First-principles data

When In4Al2NAs5 (P3m1) is calculated with DFT (LDA), the theoretical band gap is 0.00 eV.

When orthorhombic Ba2LiAuIn4 (Amm2) is calculated with PET-OMat-S (machine-learned potential), the bulk modulus is 33 GPa.